DFT results

Within r2SCAN, Al vacancy in Al2Ti (Cmmm) (the 2b Al site, with the a axis shorter than b) is found to have a point-defect relaxation volume from a 216-site supercell calculation of -3.5 Å³ and a shortest vacancy–Al distance of 2.72 Å.